Computed values

At the rev-vdW-DF2 level, SiPh(OMe)3 adsorbed on W(110), with half a layer of O in threefold hollows (2×1) (coverage 0.59 per nm², intact) shows a shortest bond from adsorbate O to surface W of 2.46 Å.

At the r²SCAN level, an H atom (of a hydroxyl; nearest O at 0.969 and 2.27 Å; its O has Ga at 1.94 Å (which has 5 O), Zn at 2.25 Å (5 O), In at 2.39 Å (5 O)) at an O vacancy holding two H (charge +2; as one H on metal and a hydroxyl; the missing O was bonded to 3 In and 1 Zn; nearest metals In at 2.0 Å, In at 2.3 Å, In at 2.4 Å, Zn at 2.4 Å and Zn at 3.0 Å) in amorphous InGaZnO4 (remark: such values missed their lab check, which had only other elements; a learned potential made the glass) shows a quadrupole coupling C_Q of ²H of 0.291 MHz and a field-gradient asymmetry η of 0.03.

At the dielectric-dependent range-separated hybrid r2SCAN level, free-standing 2H-phase WSe₂ monolayer with one Se atom replaced by SH (remark: such values missed their lab check) shows a transition level above valence band (+1/0) of 1.52 eV, a transition level below conduction band (+1/0) of 1.05 eV, a transition level relative to the vacuum level (+1/0) of -4.24 eV, a transition level above valence band (0/-1) of 2.46 eV, a transition level below conduction band (0/-1) of 0.12 eV and a transition level relative to the vacuum level (0/-1) of -3.31 eV.

According to r2SCAN+rVV10, the reaction Si2H6(g) → Si2H5* + H* (dissociative adsorption) at facing atoms of two dimer rows (bare Si and bare Si) on clean Si(001)-2×1 (2.36 nm² cell) (remark: this method missed its lab check on barriers; a state with two lone dangling bonds may have a lower, spin-polarized form; the saddle may be that of another motion) has an activation barrier (from the adsorbed state) of 0.02 eV, a transition-state energy (relative to the separated reactants) of -0.61 eV, a reverse barrier of 1.75 eV and an overall barrier (largest rise from any state to a later one) of 0.02 eV.

At the r2SCAN+rVV10 level, an unsupported (001) nanosheet comprising 6 cationic layers of m-HfO₂ (P21/c) (under +1.5% biaxial strain, clean surfaces) (remark: not checked against measurements; the k-mesh can miss a band edge) shows an electron affinity (from the bulk band edge, mean of both faces) of 3.15 eV.

At the r2SCAN+rVV10 level, the reaction WCl5 → WCl4* + Cl* on a-SiO₂ with an OH site density of 4.1 sites/nm² (1.45 nm² supercell) (remark: one patch of a glass that a learned potential made; the slab has a lower form) shows a Cl-Si distance at the transition state (a bond that the reaction forms) of 2.46 Å, a Si-O distance at the transition state (a bond that the reaction breaks) of 2.15 Å and a lower bound on the transition state's imaginary frequency of 145 cm-1.

According to r2SCAN+rVV10//rev-vdW-DF2, the reaction SiH2I2* → SiH2I* + I* on Si-terminated ZrSi2(021) (axes c < a < b) (remark: not checked against measurements) has a reaction energy (each species adsorbed separately) of -2.01 eV.

According to harmonic transition-state theory on r2SCAN+rVV10//rev-vdW-DF2, the reaction Al(iPr-amd)I* → AlI* + iPr-amd* on Al/Co-terminated CoAl(110) (iPr-amd: N,N'-diisopropylacetamidinate) (remark: the same calculation in rev-vdW-DF2 missed its lab check on barriers; the program warned about an electronic state; the barrier may be far too high, as the path may not begin at the reactant's lowest pose; the slab's lower magnetic state isn't used) has a log10 of the backward rate constant in s⁻¹ (300 °C, per site at unit coverages) of 7.8.